Calculated properties

At the r2SCAN+rVV10 level, the reaction [CO2]H* + RuO4 → [CO2]ORuO2(OH)* at a full inhibitor layer of HCOOH (bound by HCOOH + OH* → CHO2* + H2O; 4.1 per nm²) on a-SiO2 with an OH site density of 4.1 sites/nm² (supercell area of 1.45 nm²) (remark: an unconfirmed saddle; one patch of a glass that a learned potential made; the slab has a lower form) shows a r‡(H–O) for the reacting atoms of 1.27 Å, a r‡(C–O) for the reacting atoms of 2.06 Å and a r‡(C–H) for the reacting atoms of 1.29 Å.
According to r2SCAN+rVV10, the reaction [C4H9O3P]H* + Hf(OtBu)4 → [C4H9O3P]Hf(OtBu)3* + tBuOH (Hf(OtBu)4 = tetrakis(tert-butoxo)hafnium) at a full inhibitor layer of butylphosphonic acid (bound by BuPO3H2 → PC4H10O3* + ½ H2; 5.4 per nm²), less one molecule per cell, on bare Cu(111) (1.48 nm² cell) (remark: an unconfirmed saddle; the reference layer relaxed to a lower form) has a shorter of the two H-O distances involved in the reaction at the transition state of 1.03 Å, a longer active H-O distance in the transition state of 1.50 Å, a shorter of the two Hf-O distances involved in the reaction at the transition state of 2.16 Å and a longer active Hf-O distance in the transition state of 2.83 Å.
At the r2SCAN+rVV10 level, the reaction [C8H17O3P]H* + RuO4 → [C8H17O3P]ORuO2(OH)* at a full inhibitor layer of octylphosphonic acid (bound by OctPO3H2 + NH2* → PC8H18O3* + NH3; 4.3 per nm²) on amorphous Si3N4 with 4.3×10¹⁴ cm⁻² NH2 and 4.3×10¹⁴ cm⁻² NH (supercell area of 1.16 nm²) (remark: one patch of a glass that a learned potential made; the slab has a lower form) shows a r‡(H–O) for the reacting atoms of 1.14 Å, a r‡(C–O) for the reacting atoms of 2.52 Å and a r‡(C–H) for the reacting atoms of 1.46 Å.
According to r2SCAN+rVV10, the reaction [C4H9O3P]H* + Hf(OtBu)4 → [C4H9O3P]Hf(OtBu)3* + tBuOH (Hf(OtBu)4 = tetrakis(tert-butoxo)hafnium) at a full inhibitor layer of butylphosphonic acid (bound by BuPO3H2 + OH* → PC4H10O3* + H2O; 3.3 per nm²), less one molecule per cell, on a-HfO2 with an OH site density of 6.7 sites/nm² (supercell area of 1.19 nm²) (remark: one patch of a glass that a learned potential made) has a shorter of the two H-O distances involved in the reaction at the transition state of 1.08 Å, a longer active H-O distance in the transition state of 1.37 Å, a shorter of the two Hf-O distances involved in the reaction at the transition state of 2.09 Å and a longer active Hf-O distance in the transition state of 2.83 Å.